r2SCAN+rVV10 predicts that CdIn<sub>2</sub>SnP<sub>4</sub> (cadmium indium tin phosphide) [I-4] (temperature: 300) has a phonon thermal conductivity along the c axis at 300 K from r2SCAN Boltzmann transport calculations of 24.00 W/m·K.